Calculated properties

Task: estimate the r²SCAN result for an In atom (bonded to 5 O; 3.19 Å from the defect) at interstitial H (charge -1; as a hydroxyl; nearest metals Zn at 2.5 Å, In at 2.5 Å, In at 2.7 Å, Zn at 2.7 Å and Zn at 2.8 Å) in a-InGaZnO4 (cooling rate 270 K/ps) (remark: such values missed their lab check, which had only other elements; a learned potential made the glass; the structure isn't a minimum in HSE06; it may ionize in a larger cell; metals trap two of the electrons, and in HSE06 such forms are almost never as stable as charge +1; includes a lasting rearrangement of the glass).
Answer: QCC C_Q for In-115 293 MHz and EFG tensor asymmetry 0.06